First-principles data

| crystal | symmetry | method | formation energy from the elements [eV per atom] |
|---|---|---|---|
| TiCuGaGe | Pmmm | r2SCAN | -0.3 |
| Ag14In6Ga7IrO28 | P-3 | HSEsol | -1.1 |